Computed values

| Formula | Space group | Functional | K0 [GPa] |
|---|---|---|---|
| BaCaTe4 | P4/nbm, #125 | DFT (r2SCAN) | 35 |